Simulation summary

amorphous SiO2 with 4.1 OH/nm², reaction O-H* + O-Hf(OH)3* → (O)2Hf(OH)2* + H2O (condensation; following O-H* + HfCl4 → O-HfCl3* + HCl and then O-HfCl3* + H2O → O-HfCl2(OH)* + HCl and then O-HfCl2(OH)* + H2O → O-HfCl(OH)2* + HCl and then O-HfCl(OH)2* + H2O → O-Hf(OH)3* + HCl; the grafted Hf is bonded to one O and one OH of the surface), slab model with a 1.45 nm² lateral cell
functional: r2SCAN+rVV10
remark: one patch of a glass that a learned potential made
R(H-O) in the transition-state geometry, new bond: 1.17 Å
R(Hf-O) in the transition-state geometry, new bond: 2.58 Å
TS bond length of the O–H bond that is cleaved: 1.25 Å
TS bond length of the Hf–O bond that is cleaved: 2.13 Å
lower bound on the imaginary frequency of the transition state: 548 cm⁻¹

amorphous HfO2 with 6.7 OH per nm², reaction OH* + aniline → NHPh* + H2O, 1.19 nm² cell
functional: r2SCAN+rVV10
remark: one patch of a glass that a learned potential made
H–O separation at the saddle point for the bond that forms: 1.11 Å
Hf–N separation at the saddle point for the bond that forms: 2.28 Å
dTS(N–H) of the bond cleaved in the reaction: 1.44 Å
dTS(Hf–O) of the bond cleaved in the reaction: 2.40 Å
lower bound on the imaginary frequency of the transition state: 339 cm⁻¹
zero-point energy correction to the transition-state energy relative to the separated reactants: -0.07 eV